r2SCAN gives Sc on B's site in cubic BAs [F-43m] a shortest Sc–As separation, defect charge +2 of 2.38 Å, a Sc dopant offset from the lattice site at q = +2 of 0.85 Å, a shortest Sc–B separation, defect charge +1 of 2.32 Å, a Sc dopant offset from the lattice site at q = +1 of 1.68 Å, a shortest Sc–As separation, defect charge 0 of 2.34 Å and a Sc dopant offset from the lattice site at q = 0 of 1.20 Å.